Computed values

According to r2SCAN+rVV10, C₁₂H₁₀Br₂N₂Zn (P1̄) has a valence-band hole effective mass at an angle of 2° to a of 4.5 mₑ, a hole effective mass at 31° from the normal to the ac plane of 8.4 mₑ and a hole mass along an axis tilted 7° from [011] of 30 mₑ. According to r2SCAN, Gd₂W₄O₁₅ (P1̄) has a hole mass along an axis tilted 2° from [11̄0] of 6.1 mₑ, a hole mass along an axis tilted 13° from [110] of 27 mₑ and a hole mass 13° off the ab-plane normal of 41 mₑ.